Calculated properties

r²SCAN predicts that S on N's site next to interstitial F in wurtzite GaN (P63mc) (charge 0, atom: Ga with 3 N at 1.92 to 1.93 Å and 1 S at 2.28 Å, 2.3 Å from the defect) has a ground-state q_Bader(Ga) of 1.55 e and a Bader charge difference Δq of Ga (defective minus pristine crystal) of -0.06 e.